Calculated properties

According to r2SCAN+D4, the (01-18) surface of YB (R-3m) has an E_surf of 1.27 J m-2.
According to DFT (r2SCAN), BaGaBi (P3m1) has a volume per atom of 34.1 Å^3/atom.
At the r2SCAN+rVV10 level, WSeS (P31m) shows a frequency of the lowest-lying optical mode of 70 cm^-1 and a wavenumber of the highest vibrational mode at the Brillouin zone center with TO–LO splitting of 419 cm^-1.
According to hybrid DFT (HSE06), PtSiS (P2_13) has a calculated minimum direct energy gap of 2.23 eV and a calculated band gap in the presence of spin-orbit coupling of 1.98 eV.
According to DFT (r2SCAN), LiNO3 (R-3c) has a volume per atom of 9.5 Å^3/atom.
According to hybrid DFT (HSE06), CaNd2Te4 (I-42d) (remark: 4f levels left out) has a calculated minimum direct energy gap of 1.73 eV.
At the DFT (r2SCAN) level, BaCaTaN3 (C2/c) shows a volume per atom of 16.4 Å^3/atom.
At the DFT (r2SCAN) level, Ca2RhO4 (Cmce) shows a volume per atom of 12.4 Å^3/atom.